{"compound": "CaZrSe2", "space_group": "R-3m", "method": "r2SCAN", "V/N [A^3/atom]": 22.6}
{"compound": "triclinic beryllium gallium selenide BeGa4Se7", "space_group": "P1", "method": "HSEsol", "V/N [A^3/atom]": 22.8}
{"compound": "monoclinic Ga16W2O24Se3S", "space_group": "Pm", "method": "HSE06+D3", "V/N [A^3/atom]": 11.6}
{"compound": "HfBr2", "space_group": "P63/mmc", "method": "HSE06+D3", "V/N [A^3/atom]": 23.0}
{"compound": "tetragonal PtAu4 intermetallic", "space_group": "I4/m", "method": "r2SCAN", "V/N [A^3/atom]": 17.0}
{"compound": "rhombohedral lanthanum thorium nitride La3Th4N7", "space_group": "R3", "method": "r2SCAN", "V/N [A^3/atom]": 17.8}
{"compound": "ScRhTe", "space_group": "F-43m", "method": "r2SCAN+rVV10", "V/N [A^3/atom]": 20.4}
{"compound": "monoclinic Ca2GeSe3", "space_group": "Cm", "method": "r2SCAN+rVV10", "V/N [A^3/atom]": 25.3}